{"formula": "Nb3In", "sg": "Pm-3n", "case": "Fe substituting for Nb, 1 in 24", "xc": "DFT-r2SCAN", "remark": "doubtful", "net spin magnetization integrated over the cell [μ_B]": 2.984}
{"formula": "CoPt3(110) slab", "sg": "P4/mmm", "case": "3.8 Å film", "xc": "DFT-PBEsol", "E_surf [J m-2]": 2.42}
{"formula": "CsRbCaH4", "sg": "Cmcm", "xc": "AK13", "remark": "doubtful", "CBM effective mass [mₑ]": 1.50}
{"formula": "KNaZn3O4", "sg": "Cm", "case": "neutral antisite sodium on the zinc sublattice (site 2 of 3), 27-atom cell", "xc": "DFT-r2SCAN", "theoretical largest Eg near the Fermi energy [eV]": 1.920, "theoretical highest occupied to lowest unoccupied eigenvalue gap [eV]": 0.000}
{"formula": "Ag3GaAl2", "sg": "Pmmn", "xc": "DFT-r2SCAN", "remark": "doubtful", "DOS near EF (about ±0.4 eV) [states/eV per atom]": 0.213}
{"formula": "La2AgBi", "sg": "P4/mmm", "case": "neutral bismuth vacancy, 32-atom cell, from the pure elements", "xc": "DFT (LDA)", "remark": "doubtful: it includes the strain energy of another functional's geometry", "defect formation energy [eV]": 2.91}
{"formula": "CoTiRhSe4", "sg": "Cm", "xc": "MACE-MPA-0 (machine-learned potential)", "modulus of rigidity (Hill average) [GPa]": 32.96, "Hill Young's modulus EH [GPa]": 86.74, "ν_VRH": 0.316, "longitudinal sound velocity vl (polycrystalline) [km/s]": 4.229, "transverse acoustic velocity vT in polycrystalline form [km/s]": 2.194, "Debye characteristic temperature from elastic data [K]": 277.9}
{"formula": "Y2PdAs2(11-20) slab", "sg": "P6_3mc", "case": "4.2 Å film", "xc": "DFT-PBEsol", "electron affinity χ [eV]": 3.73}
{"formula": "Co2PtPd", "sg": "P4/mmm", "xc": "vdW-DF2", "magnetization M [Bohr magnetons per atom]": 1.07}
{"formula": "InGaAlP3", "sg": "Pm", "xc": "DFT-r2SCAN", "length of lattice vector a [Å]": 6.881, "length of lattice vector b [Å]": 3.960, "lattice constant c [Å]": 9.714}
{"formula": "ScNi6Si6", "sg": "P6/mmm", "case": "substitutional platinum on the nickel site, 5.56% Pt", "xc": "DFT-r2SCAN", "remark": "doubtful: the cells may differ in a second way, such as a distortion that only some of them made, so their differences needn't come from the stated change", "DOS near EF (about ±0.4 eV) [states/eV per atom]": 0.492}
{"formula": "CdTe", "sg": "Pnma", "case": "(001) surface, 11.5 Å film", "xc": "TPSS", "remark": "doubtful: it includes the strain energy of another functional's geometry", "E_surf [J m-2]": 0.06}
{"formula": "MnBiO4", "sg": "Cmmm", "case": "substitutional cadmium on the manganese site, 1 in 4", "xc": "OFR2", "remark": "doubtful: it includes the strain energy of another functional's geometry", "ΔE_sub [eV]": 2.70}
{"formula": "Ge2STe", "sg": "Cc", "case": "neutral Te vacancy, 32-atom cell", "xc": "DFT (LDA)", "theoretical largest Eg near the Fermi energy [eV]": 0.204, "theoretical highest occupied to lowest unoccupied eigenvalue gap [eV]": 0.204}
{"formula": "MgZn5SSe5", "sg": "Cm", "xc": "DFT-HSE06", "theoretical largest Eg near the Fermi energy [eV]": 2.562, "theoretical highest occupied to lowest unoccupied eigenvalue gap [eV]": 2.562}
{"formula": "Hf3ZrC3N", "sg": "Cm", "xc": "HSE12", "DOS near EF (about ±0.4 eV) [states/eV per atom]": 0.120}